Calculated properties

Crystal; Space group; Case; Theory; Energy relative to the unstrained cell [meV/atom]; Mean in-plane stress, positive in tension [GPa]
BeZnS2; P-4m2; biaxially strained by +3% in the (001) plane, cell otherwise fixed; PET-OMat-S (machine-learned potential); 16.04; 4.702
SnS2; R-3m; +0.8% biaxial strain in the (0001) plane; PET-MAD-S 1.6+D3(BJ) (machine-learned potential); 1.500; 1.292
MgHgBeS3; Imm2; biaxially strained by -4.5% in the (001) plane, cell otherwise fixed; DFT-PBEsol; 39.99; -7.721
Ga2Al3As3Sb2; Imm2; +1.5% isotropic strain within the (001) plane; DFT-PBEsol; 3.264; 1.362